Calculated properties

crystal	space group	theory	remark	DOS within ~0.2 eV of EF [states/eV per atom]
Fe₃Mg₃As₄	#215	DFT-PBEsol	not the ground state; doubtful	0.643